Calculated properties

We ran r²SCAN on an O atom (bonded to 3 In and 1 Ga; 3.29 Å from the defect) at an O vacancy holding two H (charge 0; as two H on metals; the missing O was bonded to 2 In and 1 Ga; nearest metals Ga at 1.9 Å, In at 2.0 Å, In at 2.5 Å, Zn at 3.1 Å and Ga at 3.4 Å) in non-crystalline InGaZnO4 formed by cooling at 3 kelvin per picosecond (remark: not checked against measurements; a learned potential made the glass; with the core hole its sign may differ) and found that its initial-state O 1s core-level binding energy shift relative to the O average in the defect-free film is 0.30 eV and its initial-state oxygen 1s core-electron binding energy minus that of the same atom without the defect is 0.09 eV.